- post-perovskite NaZnF3 in Cmcm, at 300 K: r²SCAN lattice thermal conductivity within one 100 nm grain (a) 3.3 W/(m K), lattice thermal conductivity within one 100 nm grain (b) 1.5 W/(m K), lattice thermal conductivity within one 100 nm grain (c) 2.7 W/(m K)
- half-Heusler IrZrSb: r²SCAN rms displacement along one axis at 298 K (Zr) 0.059 Å, rms displacement along one axis at 298 K (Ir) 0.060 Å, rms displacement along one axis at 298 K (Sb) 0.062 Å
- Sn2Se3 in Cc, at 300 K: r²SCAN+rVV10 cubic forces at classical thermal displacements percent of harmonic 21, four phonon percent of heat carrying phonons scattering 14, tunnelling percent of conductivity 18
- InMgAgSe<sub>3</sub> in Cm, mobile electrons: r²SCAN + SOC (remark: The undoped crystal's own electrons and holes change the coefficient by 10 μV/K or more up to 10¹⁸ per cm³ at 900 K, and the second set's often at heavier doping and lower temperature too. Those values hang on the gap, and on giving electrons and holes the same relaxation time. r2SCAN usually makes a gap too narrow. HSE06 gives these bands a gap of 1.21 eV) Seebeck coefficient at 300 K (doping 1e+18 per cm³) -244 μV/K, Seebeck coefficient at 300 K (doping 1e+19 per cm³) -90 μV/K, Seebeck coefficient at 300 K (doping 1e+20 per cm³) -26 μV/K
- Ga<sub>2</sub>ZnTe<sub>3</sub>S in P1: r²SCAN + SOC undoped Seebeck coefficient with scattering by density of states (900 K) -660 μV/K
- NbVO4 in Cmm2: r²SCAN+U (remark: without LO-TO splitting) top optical phonon 796 cm-1
- ScY<sub>3</sub>O<sub>6</sub> in R-3: r²SCAN highest polar longitudinal frequency 652 cm-1
- DyVO4 in I41/a: r²SCAN strongest infrared line 750 cm-1, strongest infrared line's intensity 3384 km/mol, total infrared intensity 6192 km/mol, highest polar longitudinal frequency 920 cm-1